DFT results

HSE06 (relaxed in HSE06) predicts that H interstitial in amorphous In-La-O (In:La = 5:1) (mean across sites) (remark: a learned potential made the glass; probably too shallow; leaves out levels buried in the valence band, so may be too shallow) has an occupied H single-particle level referenced to the conduction band edge, charge -1 of -2.06 eV.

HISS predicts that interstitial H in amorphous In-W oxide (In:W = 14:1) (mean over sites) (remark: a learned potential made the glass; leaves out levels buried in the valence band, so may be too shallow) has an occupied H single-particle level referenced to the conduction band edge, charge -1 of -2.67 eV.